Calculated properties

WNa₆P₄ (P6₃mc, hexagonal), T = 600 K
functional: DFT (r2SCAN)
phononic part of the thermal conductivity for heat flow along the crystallographic a axis: 1.0 W m-1 K-1
lattice thermal conductivity along [010]: 1.0 W m-1 K-1
κL,c: 1.2 W m-1 K-1

Cr₂Sr₅N₆ (C2/c, monoclinic), T = 600 K
functional: DFT (r2SCAN)
phononic part of the thermal conductivity for heat flow along the crystallographic a axis: 0.95 W m-1 K-1
lattice thermal conductivity along [010]: 0.83 W m-1 K-1
κL,c: 0.90 W m-1 K-1

AlY₃O₆ (Cmc2₁, orthorhombic), T = 300 K
functional: DFT (r2SCAN)
phononic part of the thermal conductivity for heat flow along the crystallographic a axis: 5.3 W m-1 K-1
lattice thermal conductivity along [010]: 4.0 W m-1 K-1
κL,c: 6.6 W m-1 K-1

Pd₃Rb₂S₄ (Fmmm, orthorhombic), T = 300 K
functional: DFT (r2SCAN)
lattice thermal conductivity: 2.2 W m-1 K-1
lattice contribution to thermal conductivity in the isotopically pure limit: 2.3 W m-1 K-1
phonon thermal conductivity κph in grains of size 100 nm: 1.9 W m-1 K-1
lattice thermal diffusivity αL: 1.4 mm²/s
constant-volume volumetric heat capacity ρc_v: 1.54 MJ/(m³ K)
anharmonic phonon linewidth as a percentage of phonon frequency (weighted by heat capacity): 1.7

Ba₂YC₂O₆F₃ (Pbcn, orthorhombic), T = 600 K
functional: DFT (r2SCAN)
lattice thermal conductivity: 1.0 W m-1 K-1
lattice contribution to thermal conductivity in the isotopically pure limit: 1.0 W m-1 K-1
phonon thermal conductivity κph in grains of size 100 nm: 0.96 W m-1 K-1
lattice thermal diffusivity αL: 0.40 mm²/s
constant-volume volumetric heat capacity ρc_v: 2.60 MJ/(m³ K)
anharmonic phonon linewidth as a percentage of phonon frequency (weighted by heat capacity): 7.0

ZnIn₂O₄ (zinc indate) (Pnma, orthorhombic), T = 300 K
functional: DFT (r2SCAN)
phononic part of the thermal conductivity for heat flow along the crystallographic a axis: 5.5 W m-1 K-1
lattice thermal conductivity along [010]: 9.3 W m-1 K-1
κL,c: 3.5 W m-1 K-1

YLa₃O₆ (R3̄, rhombohedral), T = 300 K
functional: DFT (r2SCAN)
lattice thermal conductivity: 7.3 W m-1 K-1
lattice contribution to thermal conductivity in the isotopically pure limit: 7.3 W m-1 K-1
phonon thermal conductivity κph in grains of size 100 nm: 3.9 W m-1 K-1
lattice thermal diffusivity αL: 3.6 mm²/s
constant-volume volumetric heat capacity ρc_v: 2.02 MJ/(m³ K)
anharmonic phonon linewidth as a percentage of phonon frequency (weighted by heat capacity): 2.2

double perovskite TaCrCa₂O₆, T = 300 K
functional: r2SCAN+U
lattice thermal conductivity: 6.9 W m-1 K-1
lattice contribution to thermal conductivity in the isotopically pure limit: 7.0 W m-1 K-1
phonon thermal conductivity κph in grains of size 100 nm: 4.5 W m-1 K-1
lattice thermal diffusivity αL: 2.5 mm²/s
constant-volume volumetric heat capacity ρc_v: 2.79 MJ/(m³ K)
anharmonic phonon linewidth as a percentage of phonon frequency (weighted by heat capacity): 1.6

Sn₂TiCa₂O₈ (C2/m, monoclinic), T = 600 K
functional: DFT (r2SCAN)
phononic part of the thermal conductivity for heat flow along the crystallographic a axis: 2.8 W m-1 K-1
lattice thermal conductivity along [010]: 4.3 W m-1 K-1
κL,c: 3.8 W m-1 K-1

TiRuIrAl (F-43m), at 300 K
functional: DFT (r2SCAN)
lattice thermal conductivity: 24 W m-1 K-1
lattice contribution to thermal conductivity in the isotopically pure limit: 26 W m-1 K-1
phonon thermal conductivity κph in grains of size 100 nm: 13 W m-1 K-1
lattice thermal diffusivity αL: 9.1 mm²/s
constant-volume volumetric heat capacity ρc_v: 2.66 MJ/(m³ K)
anharmonic phonon linewidth as a percentage of phonon frequency (weighted by heat capacity): 0.32

MgSiTeO₆ (P3̄1c, trigonal), T = 300 K
functional: DFT (r2SCAN)
lattice thermal conductivity: 16 W m-1 K-1
lattice contribution to thermal conductivity in the isotopically pure limit: 16 W m-1 K-1
phonon thermal conductivity κph in grains of size 100 nm: 9.2 W m-1 K-1
lattice thermal diffusivity αL: 6.0 mm²/s
constant-volume volumetric heat capacity ρc_v: 2.67 MJ/(m³ K)
anharmonic phonon linewidth as a percentage of phonon frequency (weighted by heat capacity): 0.94

Co₃YO₆ (C2/m, monoclinic), T = 300 K
functional: r2SCAN+U
phononic part of the thermal conductivity for heat flow along the crystallographic a axis: 46 W m-1 K-1
lattice thermal conductivity along [010]: 36 W m-1 K-1
κL,c: 19 W m-1 K-1

Ca3(SeO4)(TeO3)2 (P21), at 300 K
functional: DFT (r2SCAN)
phononic part of the thermal conductivity for heat flow along the crystallographic a axis: 0.56 W m-1 K-1
lattice thermal conductivity along [010]: 1.1 W m-1 K-1
κL,c: 0.96 W m-1 K-1

Bi₂Sr₂O₇ (Imma, orthorhombic), T = 300 K
functional: DFT (r2SCAN)
phononic part of the thermal conductivity for heat flow along the crystallographic a axis: 2.2 W m-1 K-1
lattice thermal conductivity along [010]: 2.4 W m-1 K-1
κL,c: 1.5 W m-1 K-1

infinite-layer CuCaO₂, T = 300 K
functional: DFT (r2SCAN)
lattice thermal conductivity: 10 W m-1 K-1
lattice contribution to thermal conductivity in the isotopically pure limit: 11 W m-1 K-1
phonon thermal conductivity κph in grains of size 100 nm: 8.3 W m-1 K-1
lattice thermal diffusivity αL: 3.5 mm²/s
constant-volume volumetric heat capacity ρc_v: 2.97 MJ/(m³ K)
anharmonic phonon linewidth as a percentage of phonon frequency (weighted by heat capacity): 2.9

Mn₂NbO₇P (Cm, monoclinic), T = 300 K
functional: r2SCAN+U
phononic part of the thermal conductivity for heat flow along the crystallographic a axis: 2.7 W m-1 K-1
lattice thermal conductivity along [010]: 2.2 W m-1 K-1
κL,c: 2.6 W m-1 K-1

SrBOF₃ (P2₁/c, monoclinic), T = 300 K
functional: DFT (r2SCAN)
phononic part of the thermal conductivity for heat flow along the crystallographic a axis: 1.6 W m-1 K-1
lattice thermal conductivity along [010]: 1.2 W m-1 K-1
κL,c: 3.5 W m-1 K-1

MgTa2O6 (Pmn21), at 600 K
functional: DFT (r2SCAN)
lattice thermal conductivity: 2.9 W m-1 K-1
lattice contribution to thermal conductivity in the isotopically pure limit: 2.9 W m-1 K-1
phonon thermal conductivity κph in grains of size 100 nm: 2.6 W m-1 K-1
lattice thermal diffusivity αL: 0.90 mm²/s
constant-volume volumetric heat capacity ρc_v: 3.23 MJ/(m³ K)
anharmonic phonon linewidth as a percentage of phonon frequency (weighted by heat capacity): 6.8

Ba2Si3O8 (P21), at 600 K
functional: DFT (r2SCAN)
phononic part of the thermal conductivity for heat flow along the crystallographic a axis: 1.0 W m-1 K-1
lattice thermal conductivity along [010]: 1.6 W m-1 K-1
κL,c: 0.96 W m-1 K-1

SnMnCu₂Te₃S (Cm, monoclinic), T = 300 K
functional: r2SCAN+rVV10
phononic part of the thermal conductivity for heat flow along the crystallographic a axis: 5.4 W m-1 K-1
lattice thermal conductivity along [010]: 4.8 W m-1 K-1
κL,c: 4.8 W m-1 K-1

ScBr₃ (scandium bromide) (R3̄, rhombohedral), T = 300 K
functional: r2SCAN+rVV10
phononic part of the thermal conductivity for heat flow along the crystallographic a axis: 2.3 W m-1 K-1
lattice thermal conductivity along [010]: 2.3 W m-1 K-1
κL,c: 0.69 W m-1 K-1

Zn3BeSe4 (I-42m), at 300 K
functional: DFT (r2SCAN)
lattice thermal conductivity: 15 W m-1 K-1
lattice contribution to thermal conductivity in the isotopically pure limit: 16 W m-1 K-1
phonon thermal conductivity κph in grains of size 100 nm: 6.3 W m-1 K-1
lattice thermal diffusivity αL: 8.5 mm²/s
constant-volume volumetric heat capacity ρc_v: 1.79 MJ/(m³ K)
anharmonic phonon linewidth as a percentage of phonon frequency (weighted by heat capacity): 0.69

Hg3(BO3)2 (R-3c), at 300 K
functional: r2SCAN+rVV10
lattice thermal conductivity: 2.1 W m-1 K-1
lattice contribution to thermal conductivity in the isotopically pure limit: 2.1 W m-1 K-1
phonon thermal conductivity κph in grains of size 100 nm: 1.7 W m-1 K-1
lattice thermal diffusivity αL: 0.97 mm²/s
constant-volume volumetric heat capacity ρc_v: 2.14 MJ/(m³ K)
anharmonic phonon linewidth as a percentage of phonon frequency (weighted by heat capacity): 2.7

LaGeSbO₆ (P312, trigonal), T = 600 K
functional: DFT (r2SCAN)
phononic part of the thermal conductivity for heat flow along the crystallographic a axis: 5.0 W m-1 K-1
lattice thermal conductivity along [010]: 5.0 W m-1 K-1
κL,c: 3.7 W m-1 K-1